CuTaVO6 [P1]
functional: r2SCAN
remark: not the ground state; doubtful: it includes the strain energy of another functional's geometry
mixing enthalpy with respect to P-1 CuV2O6 and P-1 CuTa2O6: 19.90 meV atom⁻¹